Computed values

PbRhTeO6 (P-31c)
functional: HSE06 hybrid DFT
calculated energy band gap: 1.33 eV

La3Mg2Pt2AuIn (Amm2)
functional: r2SCAN meta-GGA
calculated energy band gap: 0.00 eV

Ba2Cr2Ti4O13 (C2/m)
functional: HSE06 hybrid DFT
calculated energy band gap: 3.63 eV

CsRbPuBr6 (P-31c)
functional: HSE06 hybrid DFT
calculated energy band gap: 2.20 eV

Ra2CmTaO6 (Fm-3m)
functional: HSE06 hybrid DFT
calculated energy band gap: 4.09 eV

Ba3Zr2VO9 (C2/m)
functional: HSE06 hybrid DFT
calculated energy band gap: 2.65 eV

Pb2MgFeO6 (R3)
functional: HSE06 hybrid DFT
calculated energy band gap: 0.45 eV

Sr2Ag2AsP (P-6m2)
functional: r2SCAN meta-GGA
calculated energy band gap: 0.32 eV